At the DFT (PBE) level, a slab cut parallel to the (010) plane of PtZnGa₈ (~12 Å thick, indexed on the ordered crystal's axes) shows a DOS within ~0.2 eV of E_F of 0.389 states/eV per atom.